Computed values

LDA predicts that B2CS (#122) has a bulk elastic modulus of 233 GPa. r2SCAN+rVV10 gives SnCaCl4 (#12) a lowest ω_opt(Γ) (< 0 if imaginary) of 30.61 cm-1. r2SCAN gives In2Lu2S (#166) (on the lattice of Sc2In2S) a lowest ω_opt(Γ) (< 0 if imaginary) of 50.81 cm-1. PBEsol gives SrLa2HfO6 (R3) a second-order elastic constant C13 of 67.93 GPa, a second-order elastic constant C33 of 117.4 GPa, a second-order elastic constant C44 of 47.01 GPa, a ν_VRH of 0.310, an isotropic aggregate VP of 5.072 km s⁻¹ and a S-wave velocity of the polycrystalline material of 2.660 km s⁻¹. r2SCAN+D3(BJ)-ATM predicts that 2H-TaS2 (+3% uniaxial strain along [11-20]) has a calculated band gap of 0.00 eV. PBEsol gives GaZn2Pd4Mg (#123) an electronic DOS in a window of about ±0.2 eV centered on the Fermi energy of 0.270 states/eV per atom, a G_Hill of 59.47 GPa, a polycrystalline Young's modulus (Hill) of 157.2 GPa, a second-order elastic constant C11 of 211.8 GPa, a second-order elastic constant C12 of 107.2 GPa and a second-order elastic constant C13 of 128.1 GPa. AM05 predicts that SnPb5S5Se (#156) (+1.2% biaxial strain in the (0001) plane) (remark: doubtful: the gap is so narrow that the bands may be crossed or inverted) has a calculated minimum vertical band gap of 0.149 eV. r2SCAN gives RuO2 (#136) (+1.8% shear strain between [110] and [001]) a λep of 0.630 and an electronic mean free path ℓ at room temperature of 5.419 nm. PBEsol0 predicts that FeInF6 (#2) has a ΘD (elastic) of 341.4 K. optB88-vdW predicts that Sn2CuSb (#160) (on the lattice of AuSn2Sb) has an electronic DOS in a window of about ±0.2 eV centered on the Fermi energy of 0.557 states/eV per atom and a ⟨vF⟩ of 6.391 10⁵ m/s. r2SCAN predicts that AlRe2 (#139) (remark: doubtful) has a ⟨vF⟩ of 4.893 10⁵ m/s. TPSSh gives CsGeSbI6 (P312) (on the lattice of TlGeSbI6) a calculated minimum vertical band gap of 2.830 eV.